DFT results

Task: estimate the PBE+D3(BJ) result for GePtS$_{2}$Se$_{2}$ (space group P3m1) (+3% biaxial strain in the (0001) plane, other dimensions held).
Answer: elastic strain energy 19.63 meV/atom and direction-averaged in-plane stress σ$_{ip}$ (positive for tension) 5.117 GPa